α-Al2O3 [R-3c], F–F defect pair (F_O–F_O) by DFT-r2SCAN -> metastable (2+/+) CTL above the VBM 6.13 eV, metastable (+/0) CTL above the VBM 5.63 eV, metastable (0/−) CTL above the VBM 6.91 eV, metastable (−/2−) CTL above the VBM 7.00 eV
beta-Ga2O3, N–In defect pair (N_O–In_Ga) by DFT-r2SCAN -> metastable (3+/2+) CTL above the VBM -0.41 eV, metastable (2+/+) CTL above the VBM -0.41 eV
wurtzite GaN [P63mc], As on N's site next to interstitial N by DFT-r2SCAN (remark: As_N–N_i(+3) has rearranged away from the named sites) -> metastable (3+/2+) CTL above the VBM 0.83 eV
BN [F-43m], O on N's site next to S on N's site by PBE0 -> metastable (2+/+) CTL above the VBM 4.73 eV, metastable (+/0) CTL above the VBM 4.69 eV
aluminum nitride (AlN), vacancy–Mg defect pair (Vac_Al–Mg_Al) by DFT-r2SCAN (remark: Mg_Al–v_Al(+2) can rearrange into a lower defect; the host may rearrange around Mg_Al–v_Al(+2); Mg_Al–v_Al can rearrange into a lower defect) -> metastable (2+/+) CTL above the VBM -0.73 eV
anatase TiO2, H–N defect pair (H_i–N_O) by DFT-HSE06 -> metastable (5+/4+) CTL above the VBM 2.23 eV, metastable (5+/4+) CTL below the CBM 1.42 eV, metastable (4+/3+) CTL above the VBM 1.89 eV, metastable (4+/3+) CTL below the CBM 1.76 eV, metastable (3+/2+) CTL above the VBM 1.75 eV, metastable (3+/2+) CTL below the CBM 1.90 eV
monoclinic ordered Hf0.5Zr0.5O2 [Pc], H–Ga defect pair (H_i–Ga_Hf), ordered mixed crystal by DFT-r2SCAN -> metastable (0/−) CTL above the VBM 4.37 eV, metastable (−/2−) CTL above the VBM 2.57 eV
hexagonal La2O3, N-on-O substitution by PBE0 (remark: the host may rearrange around N_O(+7); N_O(+7) may not be converged) -> metastable (7+/6+) CTL above the VBM 1.26 eV
m-HfO2, Y–C defect pair (Y_Hf–C_O) by DFT-HSE06 (remark: C_O–Y_Hf(+5) has rearranged away from the named sites; C_O–Y_Hf(+5) may not be converged) -> metastable (5+/4+) CTL above the VBM 2.83 eV, metastable (5+/4+) CTL below the CBM 2.85 eV
baddeleyite (ZrO2), N–La defect pair (N_O–La_Zr) by DFT-HSE06 -> metastable (−/2−) CTL above the VBM 2.05 eV, metastable (−/2−) CTL below the CBM 3.16 eV
4H-SiC, O–H defect pair (O_i–H_i) by DFT-HSE06 -> metastable (0/−) CTL above the VBM 1.60 eV, metastable (0/−) CTL below the CBM 1.54 eV
α-quartz SiO2 [P3_221], Si vacancy defect by PBE0 (remark: the host may rearrange around v_Si(-2)) -> metastable (−/2−) CTL above the VBM 4.59 eV